Computed values

Cu2NiSr (R-3m, No. 166), (10-10)-oriented surface, 7.1 Å film by r2SCAN+rVV10 -> D(E) averaged from about 0.2 eV below to about 0.2 eV above EF 0.537 states/eV per atom
ZnMoTa2 (P4/mmm, No. 123), neutral zinc monovacancy, 32-atom cell, from the pure elements by HSE (remark: doubtful: it includes the strain energy of another functional's geometry) -> E_f 2.6 eV
YNi6Ge6 (P6/mmm), (10-11) surface, 7.7 Å film by r²SCAN -> D(E) averaged from about 0.2 eV below to about 0.2 eV above EF 0.615 states/eV per atom
NbKO3 (P4mm, No. 99) by DD-RSH-CAM -> computed largest energy gap near the Fermi level 3.826 eV, computed occupied-unoccupied gap 3.826 eV